First-principles data

Crystal; Space group; Case; Method; Remark; Result
Pd2Al3; P-3m1; randomly distributed Al vacancies, 6.0 defects per 100 lattice sites, i.e. 10% of the Al sublattice; LDA on PBEsol geometries; -; DOS at E_F 0.31 states/(eV atom)
Ru2Al3; I4/mmm; randomly distributed Ru vacancies, 6.0 defects per 100 lattice sites, i.e. 15% of the Ru sublattice; LDA on PBEsol geometries; -; DOS at E_F 0.33 states/(eV atom)
cobalt monosilicide; P2_13; random distribution of Si on the Co sublattice, 12.0 defects per 100 lattice sites, i.e. 24% of the Co sublattice; LDA on PBEsol geometries; "the lattice partly rebuilt itself on relaxing; a cell changed shape, which a film might not allow; not fully relaxed"; DOS at E_F 0.41 states/(eV atom)
niobium trialuminide; I4/mmm; random distribution of Nb on the Al sublattice, D0₂₂ structure, 3.1 defects per 100 lattice sites, i.e. 4% of the Al sublattice; LDA on PBEsol geometries; -; DOS at E_F 0.21 states/(eV atom)
amorphous TaN (a-TaN); -; melt-and-quench method; r²SCAN on PBEsol geometries; a learned potential made the glass; "density of states at the Fermi energy N(E_F) 0.31 states/(eV atom); energy above the P-6m2 crystal 0.481 eV/atom"
IrAl; Pm-3m; randomly placed interstitial O atoms, 2.8 per 100 lattice sites; DFT (PBEsol); -; DOS at E_F 0.24 states/(eV atom)
RhAl; Pm-3m; free-standing 1.47 nm thick (110) film, 7 atomic layers; PBEsol + non-self-consistent spin-orbit coupling on rescaled r²SCAN geometries; -; DOS at E_F 0.275 states/(eV atom)
ruthenium monoaluminide; Pm-3m; random distribution of W on the Al sublattice, 2.8 defects per 100 lattice sites, i.e. 6% of the Al sublattice; DFT (PBEsol); -; DOS at E_F 0.74 states/(eV atom)
nickel monoaluminide; Pm-3m; suspended (111)-oriented film, 3.06 nm in thickness,, 37 atomic planes thick, aluminum outermost on each side; RPBE on rescaled r²SCAN geometries; -; DOS at E_F 0.480 states/(eV atom)
niobium disilicide; P6_222; random distribution of Si on the Nb sublattice, 12.2 defects per 100 lattice sites, i.e. 37% of the Nb sublattice; DFT (PBEsol); the lattice partly rebuilt itself on relaxing; DOS at E_F 0.34 states/(eV atom)
scandium trialuminide; Pm-3m; suspended (110)-oriented film, 0.72 nm in thickness,, 5 atomic planes, Al termination on each side, ordered Cl adsorption on the top surface at 4.2 atoms nm⁻²; RPBE on rescaled r²SCAN geometries; -; N(E_F) per atom of the conductor 0.419 states/(eV atom)
CoSi2; Fm-3m; free-standing 1.63 nm diameter [110] nanowire, 63 atoms per repeat, as Co21Si42; r2SCAN meta-GGA; -; DOS at E_F 0.372 states/(eV atom)
aluminium; Fm-3m; free-standing [100] NW (diameter 0.87 nm), 15 atoms/cell; r2SCAN meta-GGA; -; DOS at E_F 0.503 states/(eV atom)
HfSi; Pnma; randomly placed Si atoms on Hf sites, 6.2 per 100 lattice sites, or 12% of the Hf sites; r²SCAN on PBEsol geometries; "many defects may have changed form on relaxing; not fully relaxed"; DOS at E_F 0.33 states/(eV atom)
titanium monoaluminide; P4/mmm; free-standing [100] NW (diameter 0.85 nm), indices of the four-atom cell, 14 atoms per repeat, as Al7Ti7; RPBE on rescaled r²SCAN geometries; another spin state competes; DOS at E_F 0.685 states/(eV atom)
copper; Fm-3m; randomly distributed N interstitials, concentration of 5.8 per 100 host sites; DFT (PBEsol); -; DOS at E_F 0.32 states/(eV atom)
Re2Al; I4/mmm; randomly placed Re atoms on Al sites, 6.2 per 100 lattice sites, or 19% of the Al sites; r²SCAN on PBEsol geometries; -; DOS at E_F 0.42 states/(eV atom)
wolfram; Im-3m; suspended (110)-oriented film, 0.67 nm in thickness,, slab of 3 atomic layers, ordered H adlayer (7 atoms/nm²) on the top surface; r2SCAN meta-GGA; -; N(E_F) per atom of the conductor 0.738 states/(eV atom)
PtAl; P2_13; suspended (111)-oriented film, 0.84 nm in thickness,, thickness: 12 atomic layers, surfaces: nonequivalent, top termination: Pt, cut 0.87 Å above the next Al layer; PBEsol on rescaled r²SCAN geometries; -; DOS at E_F 0.403 states/(eV atom)
amorphous CaSi; -; melt-quenched; r²SCAN on PBEsol geometries; a learned potential made the glass; "density of states at the Fermi energy N(E_F) 0.29 states/(eV atom); energy above the Cmcm crystal 0.208 eV/atom"
dimolybdenum nitride; I4_1/amd; random distribution of Si on the Mo sublattice, 3.1 defects per 100 lattice sites, i.e. 5% of the Mo sublattice; LDA on PBEsol geometries; "the perfect host distorts too; even the perfect host changes shape in PBEsol, so it may not keep this structure"; DOS at E_F 0.57 states/(eV atom)
tungsten silicide; I4/mmm; randomly distributed H interstitials, concentration of 3.2 per 100 host sites; LDA on PBEsol geometries; -; DOS at E_F 0.14 states/(eV atom)
niobium monophosphide; I4_1md; free-standing [110] NW (diameter 0.78 nm), 14-atom Nb7P7 repeat unit; RPBE on rescaled r²SCAN geometries; -; DOS at E_F 0.502 states/(eV atom)
gold; Fm-3m; free-standing [110] NW (diameter 1.04 nm), 14 atoms/cell; PBEsol + non-self-consistent spin-orbit coupling on rescaled r²SCAN geometries; -; DOS at E_F 0.430 states/(eV atom)
molybdenum; Im-3m; suspended (100)-oriented film, 1.1 nm in thickness,, slab of 7 atomic layers, ordered F adlayer (10.1 atoms/nm²) on the top surface; PBEsol on rescaled r²SCAN geometries; -; N(E_F) per atom of the conductor 0.819 states/(eV atom)
NbAs; I41md; free-standing 1.18 nm thick (001) film, 8 atomic layers, unlike faces with the top one Nb-terminated, with 8.3 O atoms/nm² adsorbed in an ordered layer on the top face; PBEsol on rescaled r²SCAN geometries; -; N(E_F) per atom of the conductor 0.323 states/(eV atom)
Rh; Fm-3m; free-standing 1.1 nm thick (111) film, 5 atomic layers, with 8 F atoms/nm² adsorbed in an ordered layer on the top face; PBEsol on rescaled r²SCAN geometries; -; N(E_F) per atom of the conductor 1.36 states/(eV atom)
tantalum monocarbide; Fm-3m; random distribution of Ru on the Ta sublattice, 2.9 defects per 100 lattice sites, i.e. 6% of the Ta sublattice; LDA on PBEsol geometries; -; DOS at E_F 0.30 states/(eV atom)
ZrAl; Cmcm; chemical (antisite) disorder, LRO parameter 0.75, ordered = 1, random = 0; r²SCAN on PBEsol geometries; a cell changed shape, which a film might not allow; "DOS at E_F 0.65 states/(eV atom); excess energy per atom over the defect-free crystal 0.138 eV atom⁻¹"
Al3Ti; I4/mmm; free-standing 1.07 nm thick (001) film, D022 structure, 5 atomic layers, both faces Al-terminated; PBEsol on rescaled r²SCAN geometries; -; DOS at E_F 0.452 states/(eV atom)
iridium; Fm-3m; randomly distributed N interstitials, concentration of 2.9 per 100 host sites; r²SCAN on PBEsol geometries; -; DOS at E_F 0.86 states/(eV atom)
vanadium disilicide; P6_222; vanadium atoms randomly occupying silicon lattice sites, 3.2 defects per 100 lattice sites, i.e. 5% of the Si sublattice; DFT (PBEsol); -; DOS at E_F 0.59 states/(eV atom)